First-principles data

When the band of the symmetric Si-O stretch of OH bonded to Si (one mode per cell) at the reacting site before the step O-H* + (O)2Hf(C5H5)(NMe2)* → (O)3Hf(C5H5)* + HNMe2 (earlier: HfCp(NMe2)3 binds at O-H and loses NMe2 as HNMe2, then the grafted group loses NMe2 as HNMe2 to another O-H) on amorphous SiO₂ with a surface OH density of 4.1 nm⁻² (cell area 1.5 nm²) is calculated with r²SCAN+rVV10 (remark: one small patch, and a learned potential made the glass), the average length of the bonds undergoing the stretching vibration is 1.628 angstrom, the Cartesian force constant of the bonded pair projected onto the bond axis is 25.9 eV/Å² and the fraction of the band's vibrational character from the assigned motion is 67 %.